DFT results

We ran LAK on an isolated sheet of La$_2$SnI$_2$ (P$\bar{3}$m1) (3L) and found that its ionization potential is 4.55 eV.
When ordered Ta$_{0.5}$Nb$_{0.5}$WCo$_6$ (Fmm2) is calculated with DFT-PBEsol, the density is 12.25 g/cm³, the mean distance to the nearest neighbour is 2.477 Å, the lattice constant a is 8.107 Å, the lattice constant b is 10.16 Å, the lattice constant c is 8.878 Å and the mean distance from Ta to its 12 nearest neighbours is 2.553 Å.
We ran DFT-PBEsol on Hf$_2$ZrNbN$_4$ (100) (I$\bar{4}$m2) (9.0 Å slab) and found that its work function is 2.48 eV.
When the (010) facet of GaO (gallium monoxide) (Immm) (6.0 Å slab) is calculated with PBEsol+D3, the ionization potential is 5.33 eV.
We ran hybrid DFT (HSE06) on a neutral Ca-site vacancy in CaScCu$_2$Ga$_2$ (P$\bar{3}$m1) (36 atoms per supercell) and found that its density of states within about 0.4 eV of the Fermi level is 0.406 states/eV per atom.
When an Au-for-Co substitution in Co$_2$ZrSi$_2$ (I4/mmm) (1 of 10 replaced) is calculated with DFT (r2SCAN), the lattice constant a is 3.736 Å, the lattice constant c is 9.757 Å, the mean distance from the doped site to its 4 nearest neighbours is 2.402 Å and the change in volume per atom is 2.545 %.
When a Ti-for-Hf substitution in Hf$_4$AlP (I422) (1 of 16 replaced) is calculated with DFT (r2SCAN), the substitution energy is 0.24 eV.
We ran HSEsol on In$_3$Al$_2$N$_3$P$_2$ (010) (Cm) (3.6 Å slab) and found that its computed smallest direct gap is 3.029 eV.